Computed values

With r2SCAN, we obtain for Ba2AuIn in P4/mmm an In quadrupolar coupling constant CQ (absolute value) of 114 MHz and an In NQR frequency ν_NQR (highest line) of 18.9 MHz.

With r2SCAN+rVV10, we obtain for Ba2InTiS5 in Cmc21 a Ti quadrupolar coupling constant CQ (absolute value) of 36.7 MHz and a Ti NQR frequency ν_NQR (highest line) of 7.86 MHz.

Calculations on CaScPd6 in P4/mmm with r2SCAN yield a Sc quadrupolar coupling constant CQ (absolute value) of 1.05 MHz and a Sc NQR frequency ν_NQR (highest line) of 0.224 MHz.

Calculations on Rb2ZrF6 in Cmcm with r2SCAN yield a Zr quadrupolar coupling constant CQ (absolute value) of 38.5 MHz and a Zr NQR frequency ν_NQR (highest line) of 10.5 MHz.

Calculations on Ca2Pd4InAs3 in P-4m2 with r2SCAN yield an In quadrupolar coupling constant CQ (absolute value) of 204 MHz and an In NQR frequency ν_NQR (highest line) of 34.0 MHz.

Calculations on BaPdHfSe3 in Cmcm with r2SCAN yield a Hf quadrupolar coupling constant CQ (absolute value) of 687 MHz and a Hf NQR frequency ν_NQR (highest line) of 134 MHz.

With r2SCAN, we obtain for CaMnRhAs2 in I-4m2 an As quadrupolar coupling constant CQ (absolute value) of 92.9 MHz and an As NQR frequency ν_NQR (highest line) of 48.2 MHz.

With r2SCAN+U, we obtain for CdWSbO6 in P42nm a Sb quadrupolar coupling constant CQ (absolute value) of 148 MHz and a Sb NQR frequency ν_NQR (highest line) of 41.6 MHz.

Calculations on TiPd4Zn2Sn in P4/mmm with r2SCAN yield a Pd quadrupolar coupling constant CQ (absolute value) of 45.5 MHz, a Pd NQR frequency ν_NQR (highest line) of 13.6 MHz, an EFG tensor eigenvalue Vzz for Sn of 0.86 ×10²¹ V/m² and an EFG asymmetry (Sn) of 0.00.

Calculations on Ca2YbRuO6 in P21/c with r2SCAN yield a Ru quadrupolar coupling constant CQ (absolute value) of 13.7 MHz and a Ru NQR frequency ν_NQR (highest line) of 3.88 MHz.

With r2SCAN+U, we obtain for Ca2NiWO6 in P21/c a Ni quadrupolar coupling constant CQ (absolute value) of 3.32 MHz, a Ni NQR frequency ν_NQR (highest line) of 1.76 MHz, an EFG tensor eigenvalue Vzz for W of -3.65 ×10²¹ V/m² and an EFG asymmetry (W) of 0.38.

Calculations on Cs3CaGe2Cl9 in P-3m1 with r2SCAN+rVV10 yield a Ge quadrupolar coupling constant CQ (absolute value) of 0.525 MHz and a Ge NQR frequency ν_NQR (highest line) of 0.087 MHz.